Simulation summary

When rhombohedral ordered Ge0.75Si0.25O2 (R-3) ((0001) in-plane biaxial strain of +1.2%) is calculated with HSE06@PBE, the theoretical bandgap is 3.12 eV.
We ran r2SCAN on A15-type V3Ge and found that its DOS within ~0.2 eV of E_F is 1.336 states/eV per atom.
We ran MACE-MPA-0 (machine-learned potential) on β-trisilicon tetranitride (P63 starting geometry) and found that its c44 is 110.6 GPa and its energy relative to the P63/m phase is 0.00 meV atom⁻¹. As measured, it has a C44 of 108 GPa (β, single crystal).
We ran PBEsol on triclinic Al7As3PSb3 (P1) and found that its direction-averaged hole mass m_h (harmonic mean) is 0.216 m_0.
We ran PBE+D3(BJ) on trigonal MgCd3Zn2S6 (P3m1) (remark: doubtful: it includes the strain energy of another functional's geometry) and found that its heat of formation is -0.88 eV/atom.
We ran PBE on a 2D sheet of HfZrNbSe6 (biaxial strain ε_∥ = +0.75%) and found that its average nearest-neighbor distance ⟨d_NN⟩ is 2.651 Å, its thickness excluding van der Waals radii is 3.211 Å, its shortest Zr–neighbor distance in the first coordination shell is 2.704 Å and its longest Zr–neighbour distance in the first coordination sphere is 2.704 Å.
We ran PET-OMat-S (machine-learned potential) on orthorhombic Ca2CdGe (Fmmm) (under uniaxial strain of +2% in the [001] direction) and found that its mean atomic volume is 26.0 Å³/atom.
When monoclinic SbGaAl6N8 (Pm) is calculated with PBE+D3(BJ), the DOS within ~0.4 eV of E_F is 0.076 states/eV per atom.
We ran BLYP on orthorhombic Ta3Mo5 (Pmmm) ((010) in-plane biaxial strain of +1.5%) and found that its DOS within ~0.2 eV of E_F is 0.573 states/eV per atom.
We ran HSE03 on LaCu2InO4 (C2/m) and found that its theoretical bandgap is 2.07 eV.
When a sheet of Bi3Sb3SeS2Te6 (+0.8% biaxial strain in its plane) is calculated with HSE06@PBE, the theoretical bandgap is 1.27 eV.
When trigonal YGaN2 (P3m1) is calculated with rSCAN, the theoretical minimum direct band gap is 1.375 eV.